Simulation summary

Crystal & Symmetry & Case & Functional & Remark & Result \\
\hline
AlNi4Zr2Sb & C2/m & - & HISS & - & density of electronic states g(E) within roughly 0.4 eV on either side of the Fermi level 0.369 states/eV per atom \\
Sn4AgPt3Sr2 & P-4m2 & neutral vacant strontium site, 30-atom cell & GGA-PBEsol & - & density of electronic states g(E) within roughly 0.4 eV on either side of the Fermi level 0.478 states/eV per atom \\
MoWS2Te2 & P21/m & scandium substitutional on molybdenum, 1 in 4 & DFT-LDA & - & density of electronic states g(E) within roughly 0.4 eV on either side of the Fermi level 0.402 states/eV per atom \\
LuYO3 & R-3 & (0001)-oriented surface, 5.0 Å film & HISS & - & calculated min. direct gap 4.168 eV \\
ordered ZnS0.5Te0.5 & Cm & bismuth substitutional on tellurium (site 2 of 3), 1 in 9 & r2SCAN+SOC & doubtful: it includes the strain energy of another functional's geometry & substitution energy 1.93 eV \\
Zn4VTi & P4/mmm & (110)-oriented surface, 3.8 Å film & r²SCAN & - & calculated band gap 0.00 eV \\
Al2ZnCu4Ti & P4/mmm & neutral vacant aluminum site (next to 8 Cu and 4 Ti), 32-atom cell & r²SCAN & - & density of electronic states g(E) within roughly 0.4 eV on either side of the Fermi level 0.449 states/eV per atom \\
PdRbCsSe2 & Imm2 & (010)-oriented surface, 11.4 Å film & HSE & - & calculated band gap 1.12 eV \\
CuRaB2O5 & C2 & neutral vacant boron site, 27-atom cell & RS-DDH & doubtful & calculated largest E_g near the Fermi energy 2.715 eV \\
FeCs2F6 & P-3m1 & (11-20)-oriented surface, 12.2 Å film & r²SCAN & - & specific surface energy 0.20 J m-2 \\
ZnSrSb2 & P4/nmm & yttrium substitutional on strontium, 1 in 8 & HSE & doubtful & density of electronic states g(E) within roughly 0.4 eV on either side of the Fermi level 0.159 states/eV per atom \\
Ni2PtW & I-4m2 & - & MACE-MPA-0 (machine-learned potential) & - & stiffness matrix element C44 134.7 GPa; Poisson's ratio (Voigt–Reuss–Hill average) 0.334; longitudinal sound velocity v_l (polycrystalline) 5.142 km/s; shear sound speed (polycrystalline) 2.568 km/s; elastic Debye temperature θ_D 362.3 K \\
WV6O12 & R-3 & - & r²SCAN & - & atomic volume 10.1 Å3/atom \\
Mn8Nb2TiZr & P3m1 & - & r²SCAN & doubtful: the cells may be in different spin or electronic states, so their differences needn't come from the stated change & mass density 8.103 g cm⁻³; mean nearest-neighbour (NN) spacing 2.502 Å; unit cell dimension a 4.786 Å; unit-cell edge length c 7.897 Å; average nearest-neighbor distance around Zr (CN = 16) 2.854 Å \\
Zr2CoGa & P21/m & - & HSE & doubtful: it includes the strain energy of another functional's geometry & formation energy -0.34 eV per atom \\
RbKPt2O4 & Amm2 & (010) surface, 7.1 Å film & DFT-LDA & doubtful: it includes the strain energy of another functional's geometry & specific surface energy 0.33 J m-2 \\
Zn9Cu2Ca & P6/mmm & neutral vacant copper site, 36-atom cell & HSE & - & density of electronic states g(E) within roughly 0.4 eV on either side of the Fermi level 0.234 states/eV per atom \\
Zn4PtY5 & P4/mmm & (101)-oriented surface, 3.5 Å film & HSEsol & doubtful: it includes the strain energy of another functional's geometry & specific surface energy 1.44 J m-2 \\
VTi2Si2 & P4/mbm & arsenic substitutional on silicon, 1 in 12 & BLYP & - & density of electronic states g(E) within roughly 0.4 eV on either side of the Fermi level 0.634 states/eV per atom \\
Nb2TiZrN4 & P3m1 & (11-20)-oriented surface, 4.5 Å film & MS-B86bl & doubtful: it includes the strain energy of another functional's geometry & specific surface energy 2.40 J m-2 \\
InCu3 & I4/mmm & (100)-oriented surface, 5.7 Å film & r2SCAN+SOC & - & WF 4.37 eV \\
WNbSi2C4 & P3m1 & - & r²SCAN & - & unit cell dimension a 3.145 Å; unit-cell edge length c 11.06 Å \\
Nb2RuTe4 & - & (110) film, about 11 Å thick (on the ordered crystal's own axes), with Se for the outermost Te & r²SCAN & - & WF 4.76 eV \\
Na2H6PtO6 & P-3 & strontium substitutional on sodium, 25% Sr & r²SCAN & - & total spin moment per cell 1 μB; maximum local spin moment 0.620 μB \\